Formula & Symmetry & Case & Theory & Remark & Result \\
\hline
amorphous HfO$_{2}$ on an amorphous InGaZn$_{4}$O$_{7}$ substrate & - & O atom (bonded to 3 Hf at 2.08 to 2.10 Å; 5.4 Å into the amorphous HfO2 from the interface) in a stack & PBEsol ΔSCF on HSE06 geometries & atoms' shifts narrowly missed their lab check; one small model of the interface; includes this model's interface dipole & core-level O 1s binding-energy shift (relative to the mean line inside the amorphous InGaZn4O7) -0.41 eV; initial-state part of the O 1s shift (relative to the mean line inside the amorphous InGaZn4O7) -0.79 eV; final-state (screening) part of the O 1s shift (relative to the mean line inside the amorphous InGaZn4O7) 0.38 eV \\
bare, unpassivated amorphous InGaZnO$_{4}$ & - & O atom (bonded to Mo, and to Ga of the surface) of intact adsorbed MoO2Cl2, coverage 0.86 per nm² & PBEsol ΔSCF on r²SCAN+rVV10 geometries & not checked against measurements; one small patch, and a learned potential made the glass; partly dissociated, with a bond stretched by over 18%; at best metastable, as a reacted form is lower; less sure, as electrons probably drifted into a level that the hole pulls down & core-level O 1s binding-energy shift (relative to O bonded to Mo in gaseous MoO2Cl2) -1.30 eV \\
amorphous Al$_{2}$O$_{3}$ bearing 7.2 OH groups per square nanometer & - & O atom (bonded to C, and to Al of the surface) of intact adsorbed acetone, coverage 0.90 per nm² & r²SCAN ΔSCF on r²SCAN+rVV10 geometries & not checked against measurements; one small patch, and a learned potential made the glass; the surface is metastable, as it has a lower form; less sure, as electrons probably drifted into a level that the hole pulls down & core-level O 1s binding-energy shift (relative to O bonded to C in gaseous acetone) 0.83 eV; final-state (screening) part of the O 1s shift (relative to O bonded to C in gaseous acetone) -1.20 eV \\
bare C54-phase TiSi$_{2}$(001) & - & O atom (bonded to Mo, and to Ti of the surface) of intact adsorbed MoO2Cl2, coverage 0.64 per nm² & PBEsol ΔSCF on r²SCAN+rVV10 geometries & not checked against measurements; the thin slab distorts; the surface is metastable, as it has a lower form; partly dissociated, with a bond stretched by over 18%; at best metastable, as a reacted form is lower & core-level O 1s binding-energy shift (relative to O bonded to Mo in gaseous MoO2Cl2, after adding the adsorbate-free surface's work function) -4.61 eV \\
baddeleyite-type HfO$_{2}$ & - & hydrogen interstitial defect complexed with an aluminum-for-hafnium substitution (H$_{\mathrm{i}}$–Al$_{\mathrm{Hf}}$), charge 0, atom: O with 1 H at 0.98 Å, 1 Al at 2.18 Å and 2 Hf at 2.26 to 2.28 Å, 1.0 Å from the defect & HSE06 ΔSCF on r²SCAN geometries & such values missed their lab check & core-level O 1s binding-energy shift (relative to the same site in the perfect crystal) 1.93 eV; core-level O 1s binding-energy shift (relative to the mean over O's sites in the perfect crystal) 1.67 eV \\
α-cristobalite SiO2(101) with 2.4 OSiMe3 and 2.4 OH per nm² & - & O atom (in OH; bonded to H, and to Si of the surface; donating an H bond to O) of reacted H2O2 (split into CH4O (with CH3 from the slab, with no bond to the surface) and OH (on Si)), coverage 0.61 per nm² & r²SCAN ΔSCF on r²SCAN+rVV10 geometries & not checked against measurements; one of several forms of this termination; other products may be lower & core-level O 1s binding-energy shift (relative to O bonded to H and O in gaseous H2O2) -4.63 eV; initial-state part of the O 1s shift (relative to O bonded to H and O in gaseous H2O2) -2.97 eV; final-state (screening) part of the O 1s shift (relative to O bonded to H and O in gaseous H2O2) -1.66 eV \\
Mo(110) with half a monolayer of O adsorbed at three-fold hollows in a (2×1) pattern & - & O atom (bonded to C, and to Mo of the surface) of intact adsorbed tricarbonyl(2,3-dimethylbutadiene)ruthenium, coverage 0.89 per nm² & PBEsol ΔSCF on r²SCAN+rVV10 geometries & not checked against measurements; at best metastable, as a reacted form is lower & core-level O 1s binding-energy shift (relative to O bonded to C in gaseous Ru(dmbd)(CO)3, after adding the adsorbate-free surface's work function) -3.14 eV \\
clean (10-10) surface of AlN & - & O atom (in CH3O; bonded to C, and to Al of the surface) of reacted MeOH (split into CH3O (on Al) and H (on N)), coverage 1.08 per nm² & r²SCAN ΔSCF on r²SCAN+rVV10 geometries & not checked against measurements; other products may be lower & core-level O 1s binding-energy shift (relative to O bonded to H and C in gaseous MeOH) -3.66 eV; initial-state part of the O 1s shift (relative to O bonded to H and C in gaseous MeOH) -1.37 eV; final-state (screening) part of the O 1s shift (relative to O bonded to H and C in gaseous MeOH) -2.29 eV \\
In-Zn-O in the amorphous phase (In:Zn at. ratio 2:1) & - & O atom (of a hydroxyl; neighbours Zn at 2.14 Å (which has 5 O), In at 2.17 Å (6 O), In at 2.22 Å (6 O); H at 0.980 Å; 0.98 Å from the defect) at interstitial H (charge +1; as a hydroxyl; nearest metals In at 2.6 Å, In at 2.6 Å, Zn at 2.7 Å, Zn at 2.8 Å and Zn at 3.0 Å) & LAK ΔSCF on r²SCAN geometries & a learned potential made the glass; includes a lasting rearrangement of the glass; without the cell's charged background, about 0.2 eV higher per unit of positive charge & core-level O 1s binding-energy shift (relative to its element's mean in the defect-free film) 2.00 eV \\
β-Ga$_{2}$O$_{3}$ & - & gallium vacancy complexed with a tin-for-gallium substitution (V$_{\mathrm{Ga}}$–Sn$_{\mathrm{Ga}}$), charge -2, on the Ga site with 4 O at 1.84 to 1.87 Å, atom: O with 2 Ga at 1.83 to 1.93 Å and 1 Sn at 2.06 Å, 1.9 Å from the defect & PBEsol ΔSCF on r²SCAN geometries & such values missed their lab check & core-level O 1s binding-energy shift (relative to the same site in the perfect crystal) -0.98 eV; core-level O 1s binding-energy shift (relative to the mean over O's sites in the perfect crystal) -0.87 eV \\
amorphous In-Ga-Zn oxide (In:Ga:Zn = 5:1:6) & - & O atom (neighbours Zn at 1.92 Å (which has 4 O), Zn at 1.99 Å (4 O), Zn at 2.13 Å (5 O), In at 2.18 Å (6 O)), defect-free, quenched sample 2 & r²SCAN ΔSCF & not checked against measurements; a learned potential made the glass & core-level O 1s binding-energy shift (relative to its element's mean in the defect-free film) 0.09 eV \\
HfO$_{2}$ on SiO$_{2}$/Si(110) & - & O atom (bonded to 2 Si at 1.60 to 1.69 Å with an angle of 140°; 3.3 Å from the defect's centre; 0.7 Å into the amorphous SiO2 from the Si/SiO2 interface at the channel's upper face) at a Si dangling bond (backed by three Si, a centre of the Pb family) (charge -1; 0.4 Å into the Si from the Si/SiO2 interface at the channel's upper face) in a stack & PBEsol ΔSCF on HSE06 geometries & atoms' shifts narrowly missed their lab check; one small model of the interface & core-level O 1s binding-energy shift (relative to the mean line inside the amorphous SiO2 on the channel's upper face without the defect) -0.80 eV; initial-state part of the O 1s shift (relative to the mean line inside the amorphous SiO2 on the channel's upper face without the defect) -0.19 eV; final-state (screening) part of the O 1s shift (relative to the mean line inside the amorphous SiO2 on the channel's upper face without the defect) -0.61 eV \\
Ga-Zn-O in the amorphous phase (Ga:Zn at. ratio 5:1) & - & O atom (of a hydroxyl; neighbours Zn at 1.95 Å (which has 5 O), Ga at 1.96 Å (5 O); H at 0.969 Å; 0.97 Å from the defect) at interstitial H (charge -1; as a hydroxyl; nearest metals Zn at 2.4 Å, Ga at 2.4 Å, Ga at 2.9 Å, Ga at 3.1 Å and Ga at 3.6 Å) & r²SCAN ΔSCF & a learned potential made the glass; metals trap two of the electrons, and in HSE06 such forms are almost never as stable as charge +1; includes a lasting rearrangement of the glass; without the cell's charged background, about 0.2 eV higher per unit of positive charge & core-level O 1s binding-energy shift (relative to its element's mean in the defect-free film) 0.36 eV \\
hexagonal La2O3 & P-3m1 & Sb on La's site, charge 0, atom: O with 5 La at 2.43 to 2.83 Å, 3.1 Å from the defect & r²SCAN ΔSCF & such values missed their lab check & core-level O 1s binding-energy shift (relative to the same site in the perfect crystal) -0.23 eV; core-level O 1s binding-energy shift (relative to the mean over O's sites in the perfect crystal) -0.49 eV; initial-state part of the O 1s shift (relative to the same site in the perfect crystal) -0.22 eV; final-state (screening) part of the O 1s shift (relative to the same site in the perfect crystal) -0.01 eV \\
amorphous HfO$_{2}$ on an amorphous SiO$_{2}$ substrate & - & O atom (bonded to 3 Hf at 2.07 to 2.31 Å and 1 Ti at 2.67 Å; bonded to the added Ti; 1.6 Å into the amorphous HfO2 from the interface) at Ti on Hf's site (charge -4; spin moment 2 μB; at the interface) in a stack & PBEsol ΔSCF on HSE06 geometries & atoms' shifts narrowly missed their lab check; one small model of the interface; the mean of any spin-split line; includes a wider rearrangement of the stack; atoms move off their sites & core-level O 1s binding-energy shift (relative to the mean line inside the amorphous HfO2 without the defect) -1.23 eV \\
W(001)/Hf$_{0.5}$Zr$_{0.5}$O$_{2}$ (orthorhombic)/W(001) + 6.0 O/nm² & - & added O atom (bonded to 4 W at 1.95 to 2.12 Å; in the electrode's outer plane that the polarization points away from) at interstitial O (in the electrode's outer plane that the polarization points away from) in a stack & r²SCAN ΔSCF & atoms' shifts narrowly missed their lab check; one small model of the interface; the stack has a lower, rebuilt form; the shift's zero is unsure by a few tenths of an eV & core-level O 1s binding-energy shift (relative to the mean line 3 to 5.5 Å from the metal in the orthorhombic Hf0.5Zr0.5O2 without the defect) 1.41 eV \\
cubic Sc$_{2}$O$_{3}$ & Ia-3 & oxygen vacancy complexed with a nitrogen-for-oxygen substitution (V$_{\mathrm{O}}$–N$_{\mathrm{O}}$), charge +1, atom: O with 4 Sc at 1.97 to 2.21 Å, 4.3 Å from the defect & PBEsol ΔSCF on r²SCAN geometries & such values missed their lab check & core-level O 1s binding-energy shift (relative to the perfect crystal) 0.56 eV \\
In-Zn-O in the amorphous phase (In:Zn at. ratio 1:1) & - & O atom (neighbours Zn at 1.93 Å (which has 5 O), In at 2.12 Å (6 O), In at 2.15 Å (6 O), In at 2.27 Å (6 O)), defect-free, quenched sample 3 & HSE06 ΔSCF on r²SCAN geometries & not checked against measurements; a learned potential made the glass & core-level O 1s binding-energy shift (relative to its element's mean in the defect-free film) -0.13 eV \\
SiO$_{2}$ layer on the (110) surface of silicon & - & O atom (bonded to 2 Si at 1.56 to 1.83 Å with an angle of 173°; 3.6 Å from the defect's centre; 3.5 Å into the amorphous SiO2 from the interface) at an O dangling bond (backed by one Si) (charge -1; 5.8 Å into the amorphous SiO2 from the interface) in a stack & PBEsol ΔSCF on HSE06 geometries & atoms' shifts narrowly missed their lab check; one small model of the interface; atoms move off their sites & core-level O 1s binding-energy shift (relative to the same atom without the defect) -2.41 eV; initial-state part of the O 1s shift (relative to the same atom without the defect) -2.06 eV; final-state (screening) part of the O 1s shift (relative to the same atom without the defect) -0.35 eV \\
amorphous mixed oxide of indium, gallium and zinc in the atomic proportions 4:1:1 & - & O atom (of a hydroxyl; neighbours In at 2.11 Å (which has 5 O), Zn at 2.12 Å (4 O), Zn at 2.42 Å (5 O); H at 0.985 Å; 0.99 Å from the defect) at interstitial H (charge -1; as a hydroxyl; nearest metals Zn at 2.3 Å, Ga at 2.5 Å, In at 2.5 Å, Zn at 2.7 Å and Ga at 2.8 Å) & r²SCAN ΔSCF & a learned potential made the glass; it may ionize in a larger cell; metals trap two of the electrons, and in HSE06 such forms are almost never as stable as charge +1; without the cell's charged background, about 0.2 eV higher per unit of positive charge & core-level O 1s binding-energy shift (relative to its element's mean in the defect-free film) 0.79 eV \\
c-In$_{2}$O$_{3}$ & - & indium vacancy complexed with a gallium-for-indium substitution (V$_{\mathrm{In}}$–Ga$_{\mathrm{In}}$), charge -3, on the In site with 6 O at 2.18 Å and the In site with 6 O at 2.13 to 2.23 Å, atom: O with 1 Ga at 1.87 Å and 2 In at 2.12 to 2.15 Å, 1.9 Å from the defect & HSE06 ΔSCF on r²SCAN geometries & such values missed their lab check & core-level O 1s binding-energy shift (relative to the perfect crystal) -1.72 eV \\
GeO$_{2}$ layer on the (110) surface of germanium & - & O atom (bonded to 2 Ge at 1.74 Å with an angle of 125°; 5.1 Å into the amorphous GeO2 from the interface) in a stack & HSE06 ΔSCF & atoms' shifts narrowly missed their lab check; one small model of the interface & core-level O 1s binding-energy shift (relative to the mean line inside the amorphous GeO2) 0.12 eV \\
m-phase ZrO$_{2}$(010) film between TiN(001) contacts with 5.5 added oxygen atoms per square nanometer & - & O atom (bonded to 3 Ti at 1.88 to 2.05 Å; bonded to the added Ti; 1.8 Å into the monoclinic ZrO2(010) from the electrode's outer plane) at Ti on Zr's site (3.0 Å into the monoclinic ZrO2(010) from the electrode's outer plane) in a stack & LAK ΔSCF on r²SCAN geometries & atoms' shifts narrowly missed their lab check; one small model of the interface; the shift's zero is unsure by a few tenths of an eV & core-level O 1s binding-energy shift (relative to the mean line 3 to 5.5 Å from the metal in the monoclinic ZrO2(010) without the defect) -0.59 eV \\
amorphous In-Ga oxide (In:Ga = 3:1) & - & O atom (neighbours Ga at 1.90 Å (which has 5 O), In at 2.10 Å (5 O), In at 2.20 Å (6 O), In at 2.32 Å (6 O)), defect-free, quenched sample 3 & LAK ΔSCF on r²SCAN geometries & not checked against measurements; a learned potential made the glass & core-level O 1s binding-energy shift (relative to its element's mean in the defect-free film) 0.30 eV \\
amorphous mixed oxide of indium, gallium and zinc in the atomic proportions 1:1:2 & - & O atom (neighbours Zn at 1.94 Å (which has 4 O), In at 2.13 Å (5 O), In at 2.27 Å (4 O), In at 2.38 Å (5 O); 3.78 Å from the defect) at an O vacancy (charge 0; the missing O was bonded to 2 In and 1 Ga; nearest metals In at 2.0 Å, In at 2.4 Å, Ga at 2.6 Å, Zn at 3.1 Å and In at 3.8 Å) & HSE06 ΔSCF on r²SCAN geometries & not checked against measurements; a learned potential made the glass & core-level O 1s binding-energy shift (relative to its element's mean in the defect-free film) -0.08 eV \\